Simulation summary

maricite sodium cobalt(II) phosphate
functional: r²SCAN+U
formation energy: -2.2 eV/atom

monoclinic Al2 Ba3 Se6 (C2/c)
functional: r²SCAN+rVV10 shifted to the HSE06 gap
threshold energy for direct absorption of 1 per micrometer: 3.77 eV
calculated absorption threshold measured from the band-gap energy: 0.29 eV
threshold energy for direct absorption of 10 per micrometer: 4.09 eV
α at 589 nm (direct transitions only): 0.00 per μm
ideal solar conversion efficiency of a 0.5 micron thick PV cell without phonon-assisted absorption: 0.5 %